{"compound": "hexagonal lanthana", "system": "substitutional vanadium impurity at the La site, charge +1, spin 1/2, about Cs symmetry, nucleus: La with 7 O at 2.37 to 2.72 Å, 3.97 Å from the atom with the most spin, mean of 2 alike", "method": "PBEsol on HSE06 geometries", "remark": "hardly checked against measurements for such a metal; the isotropic part lacks core polarization", "isotropic hyperfine constant a_iso of ¹³⁹La [MHz]": -3.31, "lanthanum-139 axial hyperfine parameter b (with A∥ = a + 2b) [MHz]": -0.30}